{"compound": "Cr2Ir3Rh9Pd2", "space_group": "Fmm2", "method": "PET-OMat-S (machine-learned potential)", "compression modulus [GPa]": 238}
{"compound": "Y5HfP6", "space_group": "C2/m, No. 12", "system": "sulfur substituting for phosphorus (site 1 of 2), 1 out of 18", "method": "PBEsol", "ΔE_sub [eV]": -1.2}
{"compound": "BaCaZnS3", "space_group": "Cmcm, No. 63", "system": "cadmium substituting for zinc, 1 out of 6", "method": "PBE0", "calculated largest gap near EF [eV]": 3.905, "calculated energy gap between occupied and unoccupied states [eV]": 3.905}
{"compound": "V2AlC MAX phase", "space_group": "P6_3/mmc, No. 194", "system": "silver substituting for aluminum, 1 out of 8", "method": "vdW-DF2", "remark": "doubtful: it includes the strain energy of another functional's geometry", "ΔE_sub [eV]": 1.5}
{"compound": "VRh6Al", "space_group": "P4/mmm, No. 123", "system": "neutral aluminum on the vanadium site, 32-atom supercell, elemental reference states", "method": "r2SCAN", "energy of formation [eV]": -0.1}
{"compound": "BaCuGa3", "space_group": "I4mm, No. 107", "system": "(100) face, film 6.6 angstroms in thickness", "method": "PBEsol", "surface energy [J/m2]": 0.9}
{"compound": "SrLaCoH6", "space_group": "F-43m, No. 216", "system": "(110) face, film 5.1 angstroms in thickness", "method": "PBEsol", "calculated band gap [eV]": 0.0}
{"compound": "γ-VH2", "system": "tungsten substituting for vanadium, 1 out of 16", "method": "PBEsol", "average DOS within approximately ±0.4 eV of the Fermi level [states/eV per atom]": 0.497}
{"compound": "fcc Co", "system": "(110) face, film 3.7 angstroms in thickness", "method": "PBEsol", "WF [eV]": 4.5, "observed": "Co (fcc, Fm-3m): work function = 5 eV"}
{"compound": "ScZr2In3", "space_group": "Cmmm", "system": "(100) surface, 6.6 Å film", "method": "HSE06", "remark": "doubtful: it includes the strain energy of another functional's geometry", "surface energy [J/m2]": 1.3}
{"compound": "FrNa2P", "space_group": "Pmmn", "system": "(100) surface, 5.0 Å film", "method": "r²SCAN+D4", "surface energy [J/m2]": 0.3}
{"compound": "Rb2MgZn2Se4", "space_group": "C2/m, No. 12", "method": "PET-OMat-S (machine-learned potential)", "compression modulus [GPa]": 26}
{"compound": "RbSbTe2", "space_group": "R3m, No. 160", "system": "neutral interstitial fluorine atom, 28-atom supercell, elemental reference states", "method": "mBEEF", "remark": "doubtful: it includes the strain energy of another functional's geometry", "energy of formation [eV]": -2.9}
{"compound": "SbSe", "space_group": "C2/m", "system": "sheet, 3 layers", "method": "r²SCAN+D3(BJ)", "average DOS within approximately ±0.2 eV of the Fermi level [states/eV per atom]": 0.049}
{"compound": "Pt6AuIn", "space_group": "P4/mmm, No. 123", "system": "neutral platinum on the gold site, 32-atom host supercell", "method": "PBEsol", "average DOS within approximately ±0.4 eV of the Fermi level [states/eV per atom]": 0.904}
{"compound": "Sr2Ni2As2N", "space_group": "C2/m, No. 12", "system": "(010) face, film 9.9 angstroms in thickness", "method": "HSEsol", "remark": "doubtful: it includes the strain energy of another functional's geometry", "surface energy [J/m2]": 1.0}